{"compound": "hexagonal Y6NiIn2", "space_group": "P-62m", "system": "substitutional zirconium on the yttrium site (14-fold site), 1 of 18 replaced", "method": "GGA-PBEsol", "substitution energy [eV]": 0.20}
{"compound": "IrRhNi2", "space_group": "P4mm", "system": "Al substituting for Ni (next to 4 Ir and 8 Ni), 1 in 16", "method": "GGA-PBEsol", "substitution energy [eV]": -1.67}
{"compound": "TiSnSe4", "space_group": "P-1", "system": "In substituting for Sn, 1 in 4", "method": "r²SCAN+D3(BJ)-ATM", "remark": "doubtful: it includes the strain energy of another functional's geometry", "substitution energy [eV]": 0.11}
{"compound": "orthorhombic ordered Mg0.25Hg0.75Se0.5Te0.5", "space_group": "Pmm2", "system": "substitutional antimony on the selenium site (next to 4 Hg), 1 of 8 replaced", "method": "r²SCAN+D4+SOC", "remark": "doubtful: it includes the strain energy of another functional's geometry", "substitution energy [eV]": 1.12}